DFT results

r2SCAN+rVV10 gives MoCs3S3 [C2/m, #12] a hole effective mass along a of 2.5 m₀, a hole effective mass along the b axis of 3.8 m₀ and an effective hole mass along the ab-plane normal of 6.7 m₀. r2SCAN gives Zn3LaRb2F12 [R-3m, #166] a mean atomic volume of 15.1 Å^3/atom.